DFT results

crystal; symmetry; measured; method; computed energy band gap [eV]
SnIn₂MgP₄; I4̄2m; -; HSE06 hybrid DFT; 1.81
In₂O; P3̄m1; -; HSE06+D3; 0.00
AuAgSe; Cmcm; -; HSE06 hybrid DFT; 1.27
Sb₂S₃; P2₁/m; Sb2S3 (Pnma): band gap 1.7 eV (0 K); HSE06 hybrid DFT; 1.47
SnBaCl₄; Amm2; -; HSE06 hybrid DFT; 4.05
SrTeO₃; R3m; -; HSE06 hybrid DFT; 2.73
In₄Ca₃N₂; I4/mmm; -; r2SCAN+rVV10; 0.00
elpasolite BiNaCs₂F₆; -; -; DD-r2SCANH with spin-orbit coupling; 7.69